Calculated properties

LaAgGa (No. 44); r²SCAN; spectral reflectance R(λ) at 450 nm: 53 %; spectral reflectance R(λ) at 550 nm: 56 %; spectral reflectance R(λ) at 633 nm: 58 %; spectral reflectance R(λ) at 650 nm: 58 %
C16H14BrNO2 (No. 4); r2SCAN+rVV10; carbon 2p occupation number per atom: 2.8; centre of gravity of the occupied C 2p states with respect to the top of the valence band: -4.48 eV; hydrogen 1s occupation number per atom: 0.7; centre of gravity of the occupied H 1s states with respect to the top of the valence band: -5.09 eV; oxygen 2p occupation number per atom: 4.5; centre of gravity of the occupied O 2p states with respect to the top of the valence band: -4.09 eV
Y4PSe2S (P2/m); r²SCAN (remark: metallic, and in good metals electrons carry most of the heat); electronic part of the thermal conductivity at 300 K derived from the electrical resistivity via the W–F law: 26 W/m-K; bulk-to-shear modulus ratio: 1.61; longitudinal sound velocity: 5.50 km/s; shear wave velocity: 3.20 km/s; Debye velocity: 3.55 km/s; Debye temperature T_D: 372 K; minimum lattice thermal conductivity κ_min: 0.82 W/m-K
AuBe5-type UNi5; r²SCAN (remark: metallic, and in good metals electrons carry most of the heat); bulk-to-shear modulus ratio: 2.36; longitudinal sound velocity: 5.03 km/s; shear wave velocity: 2.62 km/s; Debye velocity: 2.93 km/s; Debye temperature T_D: 376 K; minimum lattice thermal conductivity κ_min: 1.1 W/m-K
La4SiBr6 (No. 55); r2SCAN+rVV10; lanthanum 5d density of states at the Fermi energy per eV per lanthanum atom: 0.85; lanthanum 4f density of states at the Fermi energy per eV per lanthanum atom: 0.084; silicon 3p density of states at the Fermi energy per eV per silicon atom: 0.049; bromine 4p density of states at the Fermi energy per eV per bromine atom: 0.034
GaHfTe (No. 129); r²SCAN (remark: metallic, and in good metals electrons carry most of the heat); bulk-to-shear modulus ratio: 1.56; longitudinal sound velocity: 4.20 km/s; shear wave velocity: 2.47 km/s; Debye velocity: 2.74 km/s; Debye temperature T_D: 293 K; minimum lattice thermal conductivity κ_min: 0.66 W/m-K
VBi (No. 51); r2SCAN+rVV10; plasma energy: 2.63 eV; RMS Fermi velocity: 3.63 ×10⁵ m/s; resistivity–mean free path product (ρλ): 28.2 ×10⁻¹⁶ Ω m²; smallest intraband plasma frequency: 1.61 eV; highest plasma frequency ω_p in any direction: 3.14 eV; resistivity–mean free path product along the best axis: 20.6 ×10⁻¹⁶ Ω m²
Rb2Pu3RuO12 (No. 3); r²SCAN; magnitude of the Ru spin magnetic moment with spin-orbit coupling: 1.35 μ_B; net spin magnetic moment including spin–orbit interaction: 9.57 μB per formula unit
LaAg(SeO4)2 (No. 164); r2SCAN shifted to the HSE06 gap; ordinary-ray index of refraction at a wavelength of 589 nm: 1.73; index of refraction along c at a wavelength of 589 nm: 1.79
LaCoAsN (P4/nmm); r²SCAN; stiffness matrix element C11: 227 GPa; stiffness matrix element C12: 76.4 GPa; stiffness matrix element C13: 101 GPa; stiffness matrix element C33: 290 GPa; stiffness matrix element C44: 83.8 GPa; stiffness matrix element C66: 69.3 GPa
Ra2CoF6 (No. 139); r2SCAN+U shifted to the HSE06 gap; long-wavelength refractive index: 1.60; ε_inf: 2.56; refractive index n (λ = 589 nm): 1.61; Δn(λ → ∞): 0.002; Δn(589 nm): 0.002; reciprocal dispersive power: 83
TiAl (Cmcm); r²SCAN; spectral reflectance R(λ) at 450 nm: 49 %; spectral reflectance R(λ) at 550 nm: 49 %; spectral reflectance R(λ) at 633 nm: 49 %; spectral reflectance R(λ) at 650 nm: 49 %
MgNb4Ru5 (No. 123), 99Ru nuclear gamma resonance (NGR) spectrum; r²SCAN; mean isomer shift δ with respect to metallic ruthenium: -0.04 mm/s
Mg3Cu8Ge (No. 160); r²SCAN; unscreened Drude plasma frequency ħω_p: 4.83 eV; lowest bare plasma energy over all polarisations: 4.66 eV; lowest volume plasmon energy E_p: 12.96 eV; LSPR quality factor −ε′/ε″ (λ = 633 nm): 0.64; solar energy absorption of an opaque layer: 27 %; luminous transmittance of a 10 nm thick film: 24 %
C21H18Si (No. 2); r2SCAN+rVV10; main component V_zz of the EFG tensor at Si: 1.31 ×10²¹ V/m²; EFG asymmetry (Si): 0.24
TlLaGeS4 (No. 11); r²SCAN; r2SCAN gap without SOC: 2.34 eV
YbAuAl (No. 62); r²SCAN; Bader partial charge averaged over Yb sites: 1.40 e; Bader partial charge averaged over Au sites: -2.65 e; Bader partial charge averaged over Al sites: 1.24 e
FeRu4Ir4 (No. 139); r2SCAN+SOC; magnetocrystalline anisotropy constant: -1.66 MJ/m³; magnetocrystalline anisotropy (MCA): -1.3 meV per magnetic atom; spin contribution to the magnetization: 0.19 T
Ce6AmO12 (No. 148); r2SCAN+U; americium 5f occupation number per atom: 6.1; occupied Am 5f band center relative to the Fermi level: -1.18 eV; oxygen 2p occupation number per atom: 4.7; occupied O 2p band center relative to the Fermi level: -3.79 eV
Ti2IrPdGa2 (P-6m2); r²SCAN; titanium 3d occupation number per atom: 2.8; occupied Ti 3d band center relative to the Fermi level: -2.02 eV; iridium 5d occupation number per atom: 8.0; occupied Ir 5d band center relative to the Fermi level: -3.26 eV; palladium 4d occupation number per atom: 9.2; occupied Pd 4d band center relative to the Fermi level: -3.88 eV
SrIrPdGaSn (No. 129); r²SCAN; strontium 4d density of states at the Fermi energy per eV per strontium atom: 0.40; iridium 5d density of states at the Fermi energy per eV per iridium atom: 0.56; palladium 4d density of states at the Fermi energy per eV per palladium atom: 0.33; gallium 4s density of states at the Fermi energy per eV per gallium atom: 0.058; gallium 4p density of states at the Fermi energy per eV per gallium atom: 0.39; tin 5s density of states at the Fermi energy per eV per tin atom: 0.088
RbLiCrTe3 (No. 11); r2SCAN+rVV10; spontaneous magnetization: 0.18 T; spin polarization at the Fermi level: 35 %
CuMg2TeO6 (No. 1); r2SCAN+U; copper 3d occupation number per atom: 9.2; centre of gravity of the occupied Cu 3d states with respect to the top of the valence band: -3.14 eV; tellurium 5s occupation number per atom: 0.7; centre of gravity of the occupied Te 5s states with respect to the top of the valence band: -9.48 eV; tellurium 5p occupation number per atom: 1.2; centre of gravity of the occupied Te 5p states with respect to the top of the valence band: -5.46 eV
GaSnSe2 (I4/mcm); r2SCAN+rVV10; spectral reflectance R(λ) at 450 nm: 30 %; spectral reflectance R(λ) at 550 nm: 32 %; spectral reflectance R(λ) at 633 nm: 31 %; spectral reflectance R(λ) at 650 nm: 32 %
NaLi2AsS4 (Pmn21); r²SCAN; conduction-band effective mass: 1.50 mₑ
C18H30N4S2 (P-1); r2SCAN+rVV10; shortest C–H bond length: 1.08 angstrom; shortest C–N bond length: 1.32 angstrom; minimum C–C interatomic distance: 1.37 angstrom; shortest C–S bond length: 1.75 angstrom
Sr2CaRhO6 (P21/c); r²SCAN; pressure derivative of the band gap: 4.5 meV/GPa; calculated bandgap volume deformation potential α_V: -0.55 eV; slope of ln(magnetic moment) vs. ln(volume): 0.14; inverse volume compressibility: 122 GPa
SrAu2SiTe4 (No. 23); r2SCAN+rVV10; conduction-band effective mass: 0.35 mₑ
W5Sb4 (No. 87); r²SCAN; tungsten 5d density of states at the Fermi energy per eV per tungsten atom: 0.77; antimony 5s density of states at the Fermi energy per eV per antimony atom: 0.022; antimony 5p density of states at the Fermi energy per eV per antimony atom: 0.12
MgIn2GeO6 (No. 146); r2SCAN shifted to the HSE06 gap; direct absorption onset at α = 1 μm⁻¹: 4.20 eV; calculated absorption edge offset above E_g: 0.44 eV; direct absorption onset at α = 10 μm⁻¹: 4.87 eV; absorption coefficient at 589 nm from direct transitions: 0.00 per μm; limiting efficiency of a 0.5-micrometre-thick solar cell based on the direct absorption spectrum: 0.1 %
YBiO2F2 (P-4m2); r2SCAN shifted to the HSE06 gap+SOC; direct absorption onset at α = 1 μm⁻¹: 3.83 eV; calculated absorption edge offset above E_g: 1.10 eV; direct absorption onset at α = 10 μm⁻¹: 4.18 eV; absorption coefficient at 589 nm from direct transitions: 0.00 per μm; limiting efficiency of a 0.5-micrometre-thick solar cell based on the direct absorption spectrum: 0.1 %
Chevrel phase ErMo6S8; r²SCAN (remark: metallic, and in good metals electrons carry most of the heat); bulk-to-shear modulus ratio: 2.08; longitudinal sound velocity: 5.11 km/s; shear wave velocity: 2.77 km/s; Debye velocity: 3.09 km/s; Debye temperature T_D: 350 K; minimum lattice thermal conductivity κ_min: 0.86 W/m-K